compound  space group  functional  formation energy [eV/atom]
RbLiTeO4  I-4  r²SCAN+D3(BJ)-ATM  -1.58
MgCdZn₅S₇  R3m  MACE-MPA-0 (machine-learned potential)  -0.86